formula  system  theory  remark  result
zinc-blende ZnO doped with 4.17% Li on the cation sublattice and compensated by 2.08% vacancies on the O sublattice  fully relaxed Zn₄₆Li₂O₄₇ supercell, one special quasi-random structure  DFT-LDA  not checked against measurements  unit-cell parameter a 4.494 angstrom
aqueous conversion of [Y(C2H4NO2)(OH)(H2O)5]⁺ (dodecahedral, singlet, ligand bound by 1 amine N and 1 carboxyl O) to [Y(C2H4NO2)(OH)(H2O)4]⁺ (pentagonal bipyramidal, singlet, ligand bound by 1 amine N and 1 carboxyl O)  balanced by liquid water; ligand, in any protonation state: glycinate  r2SCAN-D4/SMD//B3LYP-D4 with no outer waters  not checked against measurements  standard Gibbs energy change at 25 °C -1.5 kJ/mol
a-InGaO (In:Ga = 1:1)  In atom (bonded to 5 O; 3.54 Å from the defect) at interstitial H (charge +1; as a hydroxyl; nearest metals Ga at 2.4 Å, Ga at 2.5 Å, Ga at 2.5 Å, Ga at 2.6 Å and In at 3.2 Å)  HSE06 on r2SCAN geometries  such values missed their lab check, which had only other elements; a learned potential made the glass  ¹¹⁵In quadrupolar coupling constant C_Q 247 MHz
InAs (F-43m) at a substitutional Hg doping level of 5.6×10²⁰ cm⁻³ (In-site dopant fraction x = 3.12%)  ordered neutral dopants, r2SCAN+rVV10 lattice parameters of the pristine host, spin-orbit coupling neglected  HSE06 on r2SCAN geometries  not checked against measurements  v_doped/v_undoped (band velocity at the Fermi surface, supercell folding corrected) 1.01; spectral weight of the unfolded band at the Fermi surface 89 %; contribution of mercury orbitals to the band on the Fermi surface (FS) 3.8 %; percentage contribution of the replaced atom to the undoped band at the Fermi level 0.8 %